Calculated properties

When MnTi$_2$GeO$_6$ (space group R3) is calculated with DFT-HSE06, the optical permittivity ε$_{opt}$ is 5.88, the index of refraction (n) is 2.42, the birefringence is 0.186, the electronic zero-frequency reflectivity R(0) is 0.173 and the electronic polarisability is 17.3 Å³ per formula unit.